DFT results

C2Sc3 (space group R-3c, No. 167) by r²SCAN -> shear elastic modulus 65.2 GPa, Young's modulus E 168 GPa, Poisson's coefficient ν 0.29, mass density 3.46 g/cm^3, bulk modulus of elasticity 131 GPa, universal anisotropy 0.07
Al3Au4Cu (space group I4/mmm, No. 139) by r²SCAN -> shear elastic modulus 24.6 GPa, Young's modulus E 69.9 GPa, Poisson's coefficient ν 0.42, mass density 12.4 g/cm^3, bulk modulus of elasticity 145 GPa, universal anisotropy 8.3
Mg6S5Se (space group C2/m, No. 12) by r²SCAN -> shear elastic modulus 55.1 GPa, Young's modulus E 134 GPa, Poisson's coefficient ν 0.21, mass density 2.95 g/cm^3, bulk modulus of elasticity 77.0 GPa, universal anisotropy 0.02
Ba2CuNiSb2 (space group P-6m2, No. 187) by r2SCAN+rVV10 -> shear elastic modulus 29.0 GPa, Young's modulus E 73.9 GPa, Poisson's coefficient ν 0.28, mass density 6.29 g/cm^3, bulk modulus of elasticity 54.3 GPa, universal anisotropy 0.08
C16H6O10V2 (space group I4_122, No. 98) by r2SCAN+rVV10 -> shear elastic modulus 14.0 GPa, Young's modulus E 38.0 GPa, Poisson's coefficient ν 0.35, mass density 1.14 g/cm^3, bulk modulus of elasticity 41.8 GPa, universal anisotropy 24
silver aluminium sulfide (space group R-3m, No. 166) by r²SCAN -> shear elastic modulus 22.4 GPa, Young's modulus E 61.4 GPa, Poisson's coefficient ν 0.37, mass density 4.20 g/cm^3, bulk modulus of elasticity 72.9 GPa, universal anisotropy 22 [experiment: AgAlS2 (chalcopyrite, I-42d): density 3.94 g/cm³]
Ba2MnO6Ti (space group R-3m, No. 166) by r2SCAN+U -> shear elastic modulus 78.1 GPa, Young's modulus E 198 GPa, Poisson's coefficient ν 0.26, mass density 6.03 g/cm^3, bulk modulus of elasticity 140 GPa, universal anisotropy 0.29
B5CdO10Rb3 (space group P2_1/c, No. 14) by r²SCAN -> shear elastic modulus 9.3 GPa, Young's modulus E 25.4 GPa, Poisson's coefficient ν 0.37, mass density 3.38 g/cm^3, bulk modulus of elasticity 30.6 GPa, universal anisotropy 3.7
grumiplucite (Bi2HgS4) (space group C2/m, No. 12) by r2SCAN+rVV10 -> shear elastic modulus 14.8 GPa, Young's modulus E 39.0 GPa, Poisson's coefficient ν 0.32, mass density 6.99 g/cm^3, bulk modulus of elasticity 36.0 GPa, universal anisotropy 1.9 [experiment: density 7.02 g/cm³ (grumiplucite, calculated from X-ray cell)]
AlIn4Mg15 (space group P4/mmm, No. 123) by r²SCAN -> shear elastic modulus 23.9 GPa, Young's modulus E 61.0 GPa, Poisson's coefficient ν 0.28, mass density 3.23 g/cm^3, bulk modulus of elasticity 45.5 GPa, universal anisotropy 0.06
MgV2O2(BO3) (space group Pbam) by r2SCAN+U -> shear elastic modulus 91.1 GPa, Young's modulus E 233 GPa, Poisson's coefficient ν 0.28, mass density 4.14 g/cm^3, bulk modulus of elasticity 175 GPa, universal anisotropy 0.69
Ti6V2Mo (space group P-1) by r²SCAN -> shear elastic modulus 46.6 GPa, Young's modulus E 124 GPa, Poisson's coefficient ν 0.33, mass density 5.48 g/cm^3, bulk modulus of elasticity 119 GPa, universal anisotropy 0.21
Cu2Hf3Se8Tl2 (space group C2/m, No. 12) by r2SCAN+rVV10 -> shear elastic modulus 24.5 GPa, Young's modulus E 60.8 GPa, Poisson's coefficient ν 0.24, mass density 7.86 g/cm^3, bulk modulus of elasticity 34.7 GPa, universal anisotropy 2.0
AgAu2SrZn (space group I-4m2, No. 119) by r²SCAN -> shear elastic modulus 11.5 GPa, Young's modulus E 32.8 GPa, Poisson's coefficient ν 0.42, mass density 9.82 g/cm^3, bulk modulus of elasticity 67.4 GPa, universal anisotropy 0.37
LaIrPdP2 (space group P4/nmm) by r²SCAN -> shear elastic modulus 71.1 GPa, Young's modulus E 185 GPa, Poisson's coefficient ν 0.30, mass density 9.44 g/cm^3, bulk modulus of elasticity 157 GPa, universal anisotropy 0.04
Ba2O6SrTa (space group P2_1/c, No. 14) by r²SCAN -> shear elastic modulus 39.9 GPa, Young's modulus E 106 GPa, Poisson's coefficient ν 0.33, mass density 6.46 g/cm^3, bulk modulus of elasticity 102 GPa, universal anisotropy 0.84
ZrCo6Ge6 (space group P6/mmm) by r²SCAN -> shear elastic modulus 110 GPa, Young's modulus E 277 GPa, Poisson's coefficient ν 0.26, mass density 8.72 g/cm^3, bulk modulus of elasticity 186 GPa, universal anisotropy 0.15 [experiment: density 8.45 g/cm³]
Ge4La3Mg7 (space group C2/m, No. 12) by r²SCAN -> shear elastic modulus 40.9 GPa, Young's modulus E 99.1 GPa, Poisson's coefficient ν 0.21, mass density 4.47 g/cm^3, bulk modulus of elasticity 56.7 GPa, universal anisotropy 0.38
Y11Ta5O28 (space group Pm) by r²SCAN -> shear elastic modulus 90.4 GPa, Young's modulus E 231 GPa, Poisson's coefficient ν 0.28, mass density 6.80 g/cm^3, bulk modulus of elasticity 174 GPa, universal anisotropy 0.12
AsBiCo (space group P2_1/c, No. 14) by r²SCAN -> shear elastic modulus 71.7 GPa, Young's modulus E 176 GPa, Poisson's coefficient ν 0.23, mass density 10.1 g/cm^3, bulk modulus of elasticity 108 GPa, universal anisotropy 0.58
Ag2PdF4 (space group P21/c) by r²SCAN -> shear elastic modulus 10.4 GPa, Young's modulus E 29.5 GPa, Poisson's coefficient ν 0.41, mass density 6.60 g/cm^3, bulk modulus of elasticity 54.4 GPa, universal anisotropy 2.4
La4As3P (space group Cmmm) by r2SCAN+rVV10 -> shear elastic modulus 45.7 GPa, Young's modulus E 114 GPa, Poisson's coefficient ν 0.24, mass density 5.81 g/cm^3, bulk modulus of elasticity 73.4 GPa, universal anisotropy 0.73
Au6In2Si (space group R-3m) by r²SCAN -> shear elastic modulus 22.8 GPa, Young's modulus E 64.0 GPa, Poisson's coefficient ν 0.40, mass density 13.7 g/cm^3, bulk modulus of elasticity 110 GPa, universal anisotropy 0.19
barium hexafluorogermanate (space group R-3, No. 148) by r²SCAN -> shear elastic modulus 27.8 GPa, Young's modulus E 69.1 GPa, Poisson's coefficient ν 0.24, mass density 4.93 g/cm^3, bulk modulus of elasticity 43.9 GPa, universal anisotropy 0.64 [experiment: BaGeF6 (R-3m): density 4.56 g/cm³]